Computed values

Pd₆Ge₂S [P-62m] by PET-OMat-S (machine-learned potential) -> C44 58.62 GPa, ν_VRH 0.405, aggregate compressional wave velocity VP 4.250 km/s, S-wave velocity of the polycrystalline material 1.696 km/s, Debye temperature ΘD from the average sound velocity 230.6 K
Nb2WSe2S4 [Cm] by PET-MAD-S 1.6 (machine-learned potential) (remark: doubtful: it includes the strain energy of another functional's geometry) -> enthalpy of mixing ΔH_mix from the C2/m end members Nb₂WSe₆ and Nb₂WS₆ -0.664 meV atom⁻¹
ZrTi₂Pt₉ [P4/mmm], neutral V_{Pt} center (site 4 of 4), 24-site supercell by DFT-r2SCAN (remark: doubtful: the average over energy may be far from the value at the Fermi level itself, and can even change the other way) -> DOS within ~0.4 eV of EF 0.512 states/eV per atom
Ba₂OHI(100) surface [C2/m], d_slab = 6.1 Å by DFT-HSE06 -> electron affinity (EA) 1.48 eV
HfCoSi(100) surface [P4/nmm], d_slab = 9.2 Å by BEEF-vdW -> DOS within ~0.2 eV of EF 0.701 states/eV per atom
TaW₂Mo(110) surface [F-43m], d_slab = 4.5 Å by DFT-PBEsol (remark: doubtful) -> DOS within ~0.2 eV of EF 0.867 states/eV per atom
Mn₆InGa₃Al₂ [Cm] by PBEsol+DMFT -> long-time d-shell moment in the paramagnet (maximum over sites) 3.021 μB, instantaneous d-shell moment (maximum over sites) 3.289 μB
Ca6Pt5Ag [Cmmm], (010) surface, 7.3 Å film by DFT-HSE06 (remark: doubtful: it includes the strain energy of another functional's geometry) -> specific surface energy 0.80 J m⁻²
Ni₁₀PbSiAs₂ [I4/mmm] by HSEsol -> cell volume per atom 12.0 A^3/atom
Rh8Pt, (110) film, about 11 Å thick ({100} on the underlying cubic axes), with Co for the outermost Rh by DFT-HSE06 -> DOS within ~0.2 eV of EF 0.513 states/eV per atom, electron spin polarization in an energy window around EF -2.56 %, maximum local spin moment 2.483 μB
YAgIn [P-62m] by MGGAC -> DOS within ~0.4 eV of EF 0.462 states/eV per atom
Hf3TaN4 [Pmm2], Ti substituting for Hf (site 2 of 3), 1 in 12 by r2SCAN+SOC -> substitution energy 0.07 eV
Ba₂GeO₂S₂(010) surface [P2₁/m], d_slab = 9.2 Å by DFT-r2SCAN -> valence band maximum below the vacuum level 5.93 eV
V₄W₃Cr(110) surface [P4/mmm], d_slab = 8.5 Å by WC -> WF 4.48 eV
LaBiO₃(0001) surface [R-3], d_slab = 9.9 Å by SCAN (remark: doubtful: it includes the strain energy of another functional's geometry) -> specific surface energy 1.08 J m⁻²
LaO₂(100) surface [P-1], d_slab = 8.8 Å by DFT-HSE06 -> computed energy gap 0.00 eV
Sc4BBi2 [I4/mmm] by DFT (LDA) (remark: doubtful: it includes the strain energy of another functional's geometry) -> E_form -0.70 eV atom⁻¹
Ca2Ga7Ge [P-4m2], neutral Ca vacancy, 30-atom cell, from the pure elements by DFT-PBEsol (remark: doubtful) -> formation energy E_f 2.21 eV
Rh2O3 [Pbcn], (010) surface, 10.3 Å film by r2SCAN+SOC (remark: doubtful: it includes the strain energy of another functional's geometry) -> specific surface energy 2.04 J m⁻²
Co₂Pd₅AuNi₆ [C2] by DFT-r2SCAN -> net spin moment 0.73 μ_B/atom
HfTi2Al2, (100) film, about 7 Å thick (on the ordered crystal's own axes), with Ga for the outermost Al by DFT-PBEsol -> DOS within ~0.2 eV of EF 1.224 states/eV per atom
ZrNi₄In [F-43m], Ga_{In} center, 1 out of 4 by mBEEF -> DOS within ~0.4 eV of EF 0.779 states/eV per atom
Sr3YZn4 [P4/mmm], (110) surface, 5.3 Å film by HISS (remark: doubtful: it includes the strain energy of another functional's geometry) -> specific surface energy 0.62 J m⁻²
KRhTe₂ [P-3m1] by PBEsol+DMFT -> computed energy gap 0.63 eV
aluminium niobate (AlNbO₄) [P2/c], (001) surface plane, d_slab = 12.2 Å by TASK -> computed energy gap 3.81 eV
Al₃B₂As₅ [Cm] by r2SCAN0 -> computed largest eigenvalue gap in the neighborhood of the Fermi level 2.263 eV, computed ε(lowest unoccupied) − ε(highest occupied) 2.263 eV
Cd₃Zn₃S₄Se₂(100) surface [C2], d_slab = 6.0 Å by DFT-HSE06 -> valence band maximum below the vacuum level 6.48 eV
BaSr₂AlO₄F [I4/mcm], Cd_{Sr} center, 1 out of 8 by SCAN+rVV10 (remark: doubtful: it includes the strain energy of another functional's geometry) -> substitution energy 4.58 eV
Fr₂KCl₃ [P-3m1] by DFT-r2SCAN -> G_VRH 6.70 GPa, Young's modulus (Voigt–Reuss–Hill average) 17.53 GPa, C11 22.52 GPa, C12 8.73 GPa, C13 13.24 GPa, C33 21.62 GPa
VSnS₄ [Imma] by MACE-MPA-0 (machine-learned potential) -> E_form -0.56 eV atom⁻¹
Nb₄Rh [R-3m], neutral V_{Nb} center (next to 5 Nb and 3 Rh), 35-atom supercell, Nb-rich conditions by DFT-r2SCAN -> formation energy E_f 2.52 eV
two-layer pseudowollastonite (calcium metasilicate), Cu_{Ca} center (site 2 of 2), 1 out of 6 by DD-r2SCANH (remark: doubtful) -> computed largest eigenvalue gap in the neighborhood of the Fermi level 7.338 eV